{"formula": "TlGeH", "sg": "P-3m1", "xc": "r²SCAN+rVV10", "α_sol (flat surface) [%]": 53, "−ε1/ε2 at 633 nm": 0.00, "power reflection coefficient at 633 nm [%]": 38, "luminous transmittance in daylight (10 nm film) [%]": 53, "reflectivity difference ΔR between polarisations at λ = 633 nm [points]": 8}
{"formula": "BaIrIn4", "sg": "Pmma", "xc": "DFT (r2SCAN)", "α_sol (flat surface) [%]": 43, "−ε1/ε2 at 250 nm": 0.52, "power reflection coefficient at 250 nm [%]": 51, "luminous transmittance in daylight (10 nm film) [%]": 20, "reflectivity difference ΔR between polarisations at λ = 250 nm [points]": 3}
{"formula": "shandite-type Ni3Pb2Se2", "sg": "R-3m", "xc": "r²SCAN+rVV10", "α_sol (flat surface) [%]": 49, "−ε1/ε2 at 1064 nm": 0.00, "power reflection coefficient at 1064 nm [%]": 52, "luminous transmittance in daylight (10 nm film) [%]": 24, "reflectivity difference ΔR between polarisations at λ = 1064 nm [points]": 11, "second-largest principal plasma energy ħω_p as a fraction of the largest": 1}
{"formula": "ScZrTi2Ni2", "sg": "Pmc21", "xc": "DFT (r2SCAN)", "α_sol (flat surface) [%]": 44, "−ε1/ε2 at 633 nm": 0.00, "power reflection coefficient at 633 nm [%]": 52, "luminous transmittance in daylight (10 nm film) [%]": 24, "reflectivity difference ΔR between polarisations at λ = 633 nm [points]": 6, "average interband ε2 from 800 to 2500 nm": 39.5}